Calculated properties

Q: What does LDA give for the barium strontium zirconium oxide BaSrZr2O6 (Amm2, No. 38)?
A: The lattice constant a is 8.241 Å, the lattice constant b is 5.830 Å, the lattice constant c is 5.852 Å, the density is 5.946 g/cm³, the mean distance to the nearest neighbour is 2.184 Å and the shortest distance from Zr to its first shell of neighbours is 2.039 Å.

Task: estimate the r2SCAN result for the calcium aluminum lead oxide CaAl2PbO6 (P4/mmm, No. 123) (1.5 GPa).
Answer: lattice constant a 3.724 Å, lattice constant c 7.472 Å, density 6.367 g/cm³, mean distance to the nearest neighbour 2.012 Å and mean distance from the Ca site to its 12 nearest neighbours 2.643 Å

Q: What does PBEsol give for GaAlN2 (P4/mmm) (-0.8% biaxial strain in the (001) plane)?
A: The lattice constant a is 2.904 Å, the lattice constant c is 4.173 Å, the density is 5.886 g/cm³, the mean distance to the nearest neighbour is 2.053 Å, the shortest distance from N to its first shell of neighbours is 2.053 Å and the longest distance from N to its first shell of neighbours is 2.086 Å.

Q: What does PBE give for the magnesium zinc oxide MgZnO2 (P3m1, No. 156) (+2.4% (0001) biaxial strain)?
A: The lattice constant a is 3.376 Å, the lattice constant c is 10.14 Å, the density is 4.038 g/cm³, the mean distance to the nearest neighbour is 2.014 Å, the shortest distance from Zn to its first shell of neighbours is 2.018 Å and the longest distance from Zn to its first shell of neighbours is 2.034 Å.

Q: What does PBE give for the hafnium zirconium molybdenum oxide Hf2ZrMoO8 (Amm2, No. 38)?
A: The lattice constant a is 3.570 Å, the lattice constant b is 7.165 Å, the lattice constant c is 10.28 Å, the density is 8.492 g/cm³ and the mean distance to the nearest neighbour is 2.081 Å.

Task: estimate the PBEsol result for CoNi3Si4 (R3) (+2% uniaxial strain along [0001]).
Answer: lattice constant a 6.252 Å, lattice constant c 7.799 Å, density 6.554 g/cm³, mean distance to the nearest neighbour 2.334 Å, shortest distance from Co to its first shell of neighbours 2.334 Å and longest distance from Co to its first shell of neighbours 2.416 Å

Q: What does r2SCAN give for Ga4Al2N3Sb3 (Cm, No. 8)?
A: The lattice constant a is 20.75 Å, the lattice constant b is 3.205 Å, the lattice constant c is 6.822 Å, the density is 5.556 g/cm³, the mean distance to the nearest neighbour is 2.115 Å and the β of the conventional cell is 102.7 °.

Q: What does PBEsol give for Nb2WMo2 (C2/m)?
A: The lattice constant a is 13.14 Å, the lattice constant b is 4.489 Å, the lattice constant c is 2.768 Å, the density is 11.54 g/cm³, the mean distance to the nearest neighbour is 2.719 Å and the β of the conventional cell is 98.09 °.

Q: What does rev-vdW-DF2 give for B2CS (P3m1)?
A: The lattice constant a is 2.864 Å, the lattice constant c is 5.508 Å, the density is 2.789 g/cm³ and the mean distance to the nearest neighbour is 1.707 Å.

Q: What does r2SCAN give for gray tin (Sn)?
A: The lattice constant a is 6.553 Å, the density is 5.605 g/cm³ and the mean distance to the nearest neighbour is 2.837 Å.
In experiments on it, a = 6.489 Å (α (gray tin, diamond cubic), 298 K) and the density is 5.75 g/cm³ (gray tin).

Q: What does PBEsol give for the lanthanum lutetium oxide LaLuO3 (R-3c, No. 167) (8 GPa)?
A: The lattice constant a is 5.872 Å, the lattice constant c is 13.86 Å, the density is 8.713 g/cm³, the mean distance to the nearest neighbour is 2.178 Å, the shortest distance from La to its first shell of neighbours is 2.287 Å and the longest distance from La to its first shell of neighbours is 2.287 Å.

Q: What does PBEsol give for TiNiAl2 intermetallic (Pmc21, No. 26) (+1% (100) biaxial strain)?
A: The lattice constant a is 4.283 Å, the lattice constant b is 5.499 Å, the lattice constant c is 4.839 Å, the density is 4.678 g/cm³, the mean distance to the nearest neighbour is 2.623 Å and the shortest distance from Al to its first shell of neighbours is 2.597 Å.